Simulation summary

## TiHfSi₄ (#13)
GGA-PBE results
formation energy: -0.52 eV per atom